First-principles data

Crystal & Symmetry & Method & Result \\
\hline
La$_2$NiGe$_3$ & Pmm2, orthorhombic & r2SCAN & average QTAIM atomic volume of La 22.8 Å³; average QTAIM atomic volume of Ni 18.0 Å³; average QTAIM atomic volume of Ge 23.4 Å³ \\
C18H16O2 & P21/c & r²SCAN+rVV10 & average QTAIM atomic volume of C 9.4 Å³; average QTAIM atomic volume of H 6.3 Å³; average QTAIM atomic volume of O 19.0 Å³ \\
C$_{17}$H$_{11}$BrN$_2$ & P-1, triclinic & r²SCAN+rVV10 & average QTAIM atomic volume of C 10.6 Å³; average QTAIM atomic volume of H 6.5 Å³; average QTAIM atomic volume of N 13.3 Å³; average QTAIM atomic volume of Br 33.2 Å³ \\
Nb$_4$NiGe & P4/mcc, tetragonal & r2SCAN & average QTAIM atomic volume of Nb 16.5 Å³; average QTAIM atomic volume of Ni 14.6 Å³; average QTAIM atomic volume of Ge 17.6 Å³ \\
Na$_3$Al$_2$As$_3$ & Cmcm, orthorhombic & r2SCAN & average QTAIM atomic volume of Na 10.7 Å³; average QTAIM atomic volume of Al 7.5 Å³; average QTAIM atomic volume of As 46.6 Å³ \\
Sc$_6$TiS$_8$ & Fm-3m, cubic & r2SCAN & average QTAIM atomic volume of Sc 10.4 Å³; average QTAIM atomic volume of Ti 10.7 Å³; average QTAIM atomic volume of S 25.4 Å³ \\
Ba3Ti2O7 & I4/mmm & r2SCAN & average QTAIM atomic volume of Ba 22.1 Å³; average QTAIM atomic volume of Ti 7.0 Å³; average QTAIM atomic volume of O 13.0 Å³ \\
BiSc(PO$_4$)$_2$ & P-3m1, trigonal & r2SCAN & average QTAIM atomic volume of Bi 17.1 Å³; average QTAIM atomic volume of Sc 8.4 Å³; average QTAIM atomic volume of P 2.7 Å³; average QTAIM atomic volume of O 15.3 Å³ \\
Sr$_2$AuGaN & P2$_1$/m, monoclinic & r2SCAN & average QTAIM atomic volume of Sr 19.8 Å³; average QTAIM atomic volume of Au 38.4 Å³; average QTAIM atomic volume of Ga 20.1 Å³; average QTAIM atomic volume of N 19.8 Å³ \\
cubic lithium bismuthide & - & r2SCAN & average QTAIM atomic volume of Li 4.1 Å³; average QTAIM atomic volume of Bi 62.9 Å³ \\
Ba3Cu2Ag4 & C2/m & r2SCAN & average QTAIM atomic volume of Ba 28.7 Å³; average QTAIM atomic volume of Cu 24.1 Å³; average QTAIM atomic volume of Ag 29.7 Å³ \\
Ra2CrNbO6 & Fm-3m & r²SCAN+U & average QTAIM atomic volume of Ra 22.8 Å³; average QTAIM atomic volume of Cr 8.2 Å³; average QTAIM atomic volume of Nb 9.0 Å³; average QTAIM atomic volume of O 12.3 Å³ \\